Simulation summary

When a bilayer of H-WSTe (S-W-Te from the bottom) on MoSe2 in AbA AcA stacking (bottom-up stacking notation, uppercase anions, strained into a commensurate 1×1 cell) is calculated with rev-vdW-DF2 (remark: not checked against measurements; sensitive to the choice of valence shells), the stacking energy relative to AbA BaB is 74.29 meV per unit cell and the interlayer gap Δz between the interfacial atomic planes is 3.657 Å.

We ran HSE06-D3(BJ) on r2SCAN+rVV10 geometries on a bilayer of WSSe (S-W-Se from the bottom) on MoSSe (S-Mo-Se from the bottom) in AbA AcA stacking (bottom-up stacking notation, uppercase anions, strained into a commensurate 1×1 cell) (remark: not checked against measurements; sensitive to the layer spacing, which this method didn't relax) and found that its stacking energy relative to AbA BaB is 124.78 meV per unit cell.